Simulation summary

amorphous In-Ga-Zn oxide (In:Ga:Zn = 2:1:2), O atom (bonded to 2 In and 1 Zn; 2.96 Å from the defect) at interstitial H (charge -1; as H on metal; nearest metals In at 1.9 Å, In at 2.0 Å, Zn at 3.1 Å, Zn at 3.3 Å and Zn at 3.5 Å)
functional: HSE06 on r2SCAN geometries
remark: such values missed their lab check; a learned potential made the glass; usually not the lowest form at this charge; includes a lasting rearrangement of the glass
nuclear quadrupole coupling constant C_Q of ¹⁷O: 5.74 MHz

amorphous In-Ga-Zn oxide (In:Ga:Zn = 2:1:1), O atom (bonded to 1 Ga and 3 Zn; 3.44 Å from the defect) at interstitial H (charge -1; as a hydroxyl; nearest metals Ga at 2.4 Å, In at 2.7 Å, In at 2.9 Å, Zn at 2.9 Å and In at 3.1 Å)
functional: HSE06 on r2SCAN geometries
remark: such values missed their lab check; a learned potential made the glass; the structure isn't a minimum in HSE06; it may ionize in a larger cell; metals trap two of the electrons, and in HSE06 such forms are almost never as stable as charge +1; includes a lasting rearrangement of the glass
nuclear quadrupole coupling constant C_Q of ¹⁷O: 4.93 MHz

amorphous In-Zn mixed oxide with a molar In-to-Zn ratio of 1:1, O atom (bonded to 1 In and 3 Zn at 1.98 to 2.09 Å), defect-free quenched configuration #4
functional: r²SCAN
remark: such values missed their lab check; a learned potential made the glass; the sign means little, as η is near 1
nuclear quadrupole coupling constant C_Q of ¹⁷O: 3.20 MHz
asymmetry parameter of the nuclear quadrupole interaction: 0.99

amorphous InGaZnO4 of low density (5.53 g/cm³), O atom (bonded to 2 In and 2 Zn; 3.28 Å from the defect) at an O vacancy holding one H (charge -1; as H on metal; the missing O was bonded to 3 In and 1 Ga; nearest metals Zn at 1.4 Å, In at 1.8 Å, In at 2.3 Å, Ga at 3.0 Å and Ga at 3.5 Å)
functional: r²SCAN
remark: such values missed their lab check; a learned potential made the glass; metals trap two of the electrons, and in HSE06 such forms are almost never as stable as charge +1; includes a lasting rearrangement of the glass
nuclear quadrupole coupling constant C_Q of ¹⁷O: 2.73 MHz
asymmetry parameter of the nuclear quadrupole interaction: 0.88

amorphous In-Ga-Zn-O (In:Ga:Zn = 2:2:1), O atom (bonded to 1 In, 1 Ga and 1 Zn at 1.82 to 2.09 Å), defect-free quenched configuration #8
functional: r²SCAN
remark: such values missed their lab check; a learned potential made the glass
nuclear quadrupole coupling constant C_Q of ¹⁷O: 6.09 MHz
asymmetry parameter of the nuclear quadrupole interaction: 0.72

amorphous In-Zn mixed oxide with a molar In-to-Zn ratio of 5:1, O atom (bonded to 3 In and 1 Zn; 3.59 Å from the defect) at interstitial H (charge +1; as a hydroxyl; nearest metals In at 2.4 Å, In at 2.5 Å, In at 2.6 Å, In at 2.8 Å and In at 3.3 Å)
functional: r²SCAN
remark: such values missed their lab check; a learned potential made the glass
nuclear quadrupole coupling constant C_Q of ¹⁷O: 1.77 MHz
asymmetry parameter of the nuclear quadrupole interaction: 0.52

amorphous form of Ga₂O₃, O atom (bonded to 3 Ga; 2.65 Å from the defect) at an O vacancy (charge 0; the missing O was bonded to 3 Ga; nearest metals Ga at 1.5 Å, Ga at 1.6 Å, Ga at 2.5 Å, Ga at 3.3 Å and Ga at 3.3 Å)
functional: LAK on r2SCAN geometries
remark: such values missed their lab check; a learned potential made the glass; the sign means little, as η is near 1
nuclear quadrupole coupling constant C_Q of ¹⁷O: -4.58 MHz

amorphous In-Ga-Zn oxide (In:Ga:Zn = 4:2:3), O atom (bonded to 4 In; 3.67 Å from the defect) at an O vacancy (charge 0; the missing O was bonded to 2 In and 2 Zn; nearest metals In at 2.1 Å, Zn at 2.1 Å, Zn at 2.6 Å, In at 3.2 Å and In at 3.5 Å)
functional: r²SCAN
remark: such values missed their lab check; a learned potential made the glass; it may ionize in a larger cell; includes a lasting rearrangement of the glass
nuclear quadrupole coupling constant C_Q of ¹⁷O: 3.32 MHz
asymmetry parameter of the nuclear quadrupole interaction: 0.19

amorphous In-Ga-Zn-O (In:Ga:Zn = 1:3:2), O atom (bonded to 2 Ga and 2 Zn at 1.89 to 2.25 Å), defect-free quenched configuration #4
functional: HSE06 on r2SCAN geometries
remark: such values missed their lab check; a learned potential made the glass
nuclear quadrupole coupling constant C_Q of ¹⁷O: -2.51 MHz

amorphous In-Ga-Zn-O (In:Ga:Zn = 1:2:1), O atom (bonded to 1 In and 2 Ga at 1.81 to 2.19 Å), defect-free quenched configuration #3
functional: r2SCAN with semicore states
remark: such values missed their lab check; a learned potential made the glass
nuclear quadrupole coupling constant C_Q of ¹⁷O: 5.60 MHz

amorphous In-Ga-Zn-O (In:Ga:Zn = 10:1:1), O atom (bonded to 3 In and 1 Zn at 1.94 to 2.22 Å), defect-free quenched configuration #2
functional: r²SCAN
remark: such values missed their lab check; a learned potential made the glass
nuclear quadrupole coupling constant C_Q of ¹⁷O: -2.17 MHz
asymmetry parameter of the nuclear quadrupole interaction: 0.52

amorphous Ga-Zn mixed oxide with a molar Ga-to-Zn ratio of 5:1, O atom (bonded to 3 Ga; 2.67 Å from the defect) at interstitial H (charge -1; as H on metal; nearest metals Ga at 1.6 Å, Ga at 2.4 Å, Ga at 2.9 Å, Ga at 3.0 Å and Zn at 3.1 Å)
functional: HSE06 on r2SCAN geometries
remark: such values missed their lab check; a learned potential made the glass; usually not the lowest form at this charge
nuclear quadrupole coupling constant C_Q of ¹⁷O: 4.04 MHz